| Crystal | Symmetry | Case | Method | Remark | Work function [eV] | experimental value |
|---|---|---|---|---|---|---|
| Cu₂Al₃ | - | thin film exposing the (0001) face, about 10 Å thick, with iridium in place of the outermost aluminum | PBE | - | 4.8 | - |
| D019 MoCo3 | P63/mmc | (0001) surface, 8.2 Å film | PBE | - | 5.0 | - |
| tetragonal MoFeAl(100) slab | I4mm | 7.1-Å-thick slab | PBE | doubtful | 3.5 | - |
| η-AuSn4 | Ccce | (001) surface, 13.0 Å film | PBEsol | - | 4.2 | - |
| monoclinic TiSnS₄ | P2/m | freestanding sheet, 2-layer-thick film | PBE | doubtful | 6.4 | - |
| TiS | - | thin film exposing the (112̄0) face, ~8 Å thick | PBE | - | 3.7 | - |
| ordered Si₀.₅Ge₀.₅SSe | - | Sb_Ge center in a sheet, Sb doping level: 16.7% | PBEsol | doubtful: the k-mesh, or the interpolation on it, may be too coarse | 5.5 | - |
| rock-salt MnO | Fm-3m | (001) surface, 4.3 Å film | vdW-DF-C09 | not the ground state | 3.0 | - |
| hcp In | P63/mmc | (0001) surface, 15.8 Å film | PBEsol | doubtful | 3.9 | In (I4/mmm): work function = 4.09 eV (polycrystal, photoelectric effect) |
| orthorhombic TiGeSi(100) slab | Fdd2 | 3.7-Å-thick slab | PBEsol | - | 4.0 | - |
| orthorhombic Ru₂CoNi₃Al₆(010) slab | Cmmm | 6.2-Å-thick slab | r²SCAN+rVV10 | - | 5.0 | - |
| trigonal TiSTe | P3m1 | freestanding sheet, 2-layer-thick film | PBE | doubtful | 5.3 | - |
| orthorhombic ordered W₀.₅Mo₀.₅(010) slab | Cmmm | 11.1-Å-thick slab | PBEsol | - | 4.7 | - |
| monoclinic ordered Hf₀.₅Ti₀.₅N(010) slab | C2/m | 4.6-Å-thick slab | LDA | - | 3.3 | - |
| BP | - | thin film exposing the (101̄0) face, about 8 Å thick, with indium in place of the outermost boron | RPBE | - | 4.1 | - |
| rutile RuO₂(001) slab | - | 6.2-Å-thick slab | PBE | - | 4.4 | RuO2 (tetragonal, P42/mnm): work function = 5.2 eV |
| fluorite-type CoSi₂(111) slab | - | 9.2-Å-thick slab | RPBE | - | 5.1 | CoSi2 (Fm-3m): work function = 4.4 eV |
| hexagonal CaNi₂Si(101̄0) slab | P6₃/mmc | 6.8-Å-thick slab | PBEsol | - | 3.5 | - |
| cubic Sc₃In(111) slab | Pm3̄m | 5.2-Å-thick slab | LDA | - | 4.0 | - |
| B2 CoFe | Pm-3m | (110) surface, 11.9 Å film | LDA | - | 4.9 | - |
| gamma-MoC(112̄0) slab | - | 7.2-Å-thick slab | PBE | - | 3.9 | MoC (phase not stated): work function = 3.8 eV |
| Sb4Se3Te3 | - | P substituting for Se (site 3 of 3) in a sheet, 1 in 6 | LDA | doubtful | 5.2 | - |
| Na3N | P6/mmm | (11-20) surface, 6.6 Å film | AM05 | doubtful | 2.1 | - |
| rhombohedral PdNi(112̄0) slab | R3̄m | 9.4-Å-thick slab | PBEsol | - | 4.5 | - |